## lanthanum indium germanide (La$_{4}$InGe) (P2$_{1}$/m)
r²SCAN results
magnetic moment on the germanium atom: -0.03 Bohr magnetons

## potassium barium molybdenum fluoride (KBaMoF$_{6}$) (P$\bar{3}$1c)
r2SCAN+U results
magnetic moment on the molybdenum atom: 1.74 Bohr magnetons
magnetic moment on the fluorine atom: 0.03 Bohr magnetons

## Ce2H4S (R-3m)
r²SCAN results
magnetic moment on the cerium atom: 0.91 Bohr magnetons

## rubidium manganese chromium fluoride (RbMnCrF$_{6}$) (P312)
r2SCAN+U results
magnetic moment on the manganese atom: 4.28 Bohr magnetons
magnetic moment on the chromium atom: 2.43 Bohr magnetons
magnetic moment on the fluorine atom: 0.04 Bohr magnetons

## calcium plutonium oxide (Ca$_{6}$PuO$_{8}$) (Fm$\bar{3}$m)
r²SCAN results
magnetic moment on the plutonium atom: 3.57 Bohr magnetons

## platinum rhodium oxide (PtRhO$_{4}$) (Cmmm)
r²SCAN results
magnetic moment on the platinum atom: 0.09 Bohr magnetons
magnetic moment on the rhodium atom: 0.32 Bohr magnetons

## europium rhodium germanide (EuRh$_{2}$Ge$_{2}$) (I4/mmm)
r²SCAN results
magnetic moment on the europium atom: 6.77 Bohr magnetons

## CaNi$_{5}$ intermetallic (Imma)
r²SCAN results
magnetic moment on the calcium atom: -0.05 Bohr magnetons

## barium bismuth nickel oxide (Ba$_{2}$BiNiO$_{6}$) (Fm$\bar{3}$m)
r2SCAN+U results
magnetic moment on the nickel atom: 1.34 Bohr magnetons
magnetic moment on the oxygen atom: -0.07 Bohr magnetons

## Ti2VS6 (P-1)
r2SCAN+rVV10 results
magnetic moment on the vanadium atom: 0.97 Bohr magnetons

## BaRuIn$_{3}$ intermetallic (Pm$\bar{3}$m)
r²SCAN results
magnetic moment on the barium atom: 0.07 Bohr magnetons
magnetic moment on the ruthenium atom: 0.26 Bohr magnetons

## LiCu$_{2}$BP$_{2}$O$_{8}$(OH)$_{2}$ (C2/c)
r²SCAN results
magnetic moment on the copper atom: 0.72 Bohr magnetons